Computed values

Al self-diffusion along the Σ5 (001) twist grain boundary in fcc Al
functional: RPBE
remark: the same calculation in r2SCAN missed its lab check
vacancy formation energy Ev^f (Al): 0.44 eV
SIA formation energy of Al: 0.94 eV